DFT results

compound	space group	case	functional	remark	result	experiment
HfTiO4	I-4m2	1 + 1 superlattice	HSE03	-	computed band gap 3.59 eV	HfTiO4 (orthorhombic, Pbcn): optical gap = 3.42 eV (film, annealed, indirect allowed transition, XPS Hf:Ti 0.38:0.62, optical absorption)
VSSe	-	sheet, double layer, interlayer rotation 180°, Se–Se eclipsed across the interface	PBE+D3(BJ)	-	total magnetic moment per atom 0.16 μ_B/atom	-
ordered In0.5Ga0.5Te	-	sheet, 2L, parallel orientation, Te eclipsing Te	vdW-DF-cx	doubtful	VBM depth below vacuum 5.04 eV	-
tetragonal Zn4S2TeSe	P-4m2, no. 115	periodic 1/1 multilayer	LAK	-	CBM effective mass 0.21 m_e	-
hexagonal Zr2MoWN4	P-6m2, no. 187	periodic 1/1 multilayer	PBEsol	-	N(E) within ~0.4 eV of EF 0.421 states/eV per atom	-
monoclinic ScGaAl2O6	Cm, no. 8	periodic 1/1 multilayer	PBEsol	-	crystal density 4.163 g/cm^3; average nearest-neighbor distance ⟨dNN⟩ 1.840 angstrom; a-axis length 12.27 angstrom; unit-cell edge length b 3.048 angstrom; c-axis lattice parameter 5.796 angstrom; lattice angle β of the conventional cell 103.1 degrees	-
trigonal ordered Mo0.5W0.5N	P3m1, no. 156	periodic 2/2 multilayer	SevenNet-0 (machine-learned potential)	-	atomic volume 10.3 Å3/atom	-
orthorhombic TaVNb2As2P2	Pmn2_1, no. 31	periodic 2/2 multilayer	PBE	-	N(E) within ~0.4 eV of EF 0.346 states/eV per atom	-
BiSbSeTe2	-	sheet, two monolayers stacked with a 180° twist, tellurium above antimony	HSE06	-	computed band gap 0.74 eV	-
trigonal ordered Sc0.5In0.5N	P3m1, no. 156	periodic 1/1 multilayer	PET-OMAD-S (machine-learned potential)	-	Debye temperature from elastic constants 406.1 K	-
trigonal ordered Hf0.5Zr0.5S2	P-3m1, no. 164	periodic 3/3 multilayer	PET-OMat-S+D3(BJ) (machine-learned potential)	-	atomic volume 21.7 Å3/atom	-
monoclinic InGa2AlAs2P2	Pm, no. 6	periodic 2/2 multilayer	HSE06@PBE	-	computed band gap 1.33 eV	-
zinc-blende GaP	F-43m	-	WC	-	calculated Vickers hardness (empirical relation) 8.103 GPa; isotropic aggregate VP 6.189 km s⁻¹; shear sound speed (polycrystalline) 3.629 km s⁻¹; Debye temperature from elastic constants 437.5 K	Knoop hardness = 964 kgf/mm² (zincblende), longitudinal speed of sound = 6.32 km/s (298 K), transverse speed of sound = 3.75 km/s, Debye temperature = 436 K (calorimetric, low-temperature limit)
tetragonal In2NaLiO2	P4/mmm, no. 123	periodic 1/1 multilayer	PBEsol	doubtful: the k-mesh, or the interpolation on it, may be too coarse	N(E) within ~0.4 eV of EF 0.209 states/eV per atom	-
MoSSe	-	sheet, two layers, parallel, Se over S	HSE06	-	computed band gap 1.49 eV	-
trigonal Sn4S4Se3Te	P3m1, no. 156	-	PBE+D3(BJ)	-	N(E) within ~0.4 eV of EF 0.156 states/eV per atom	-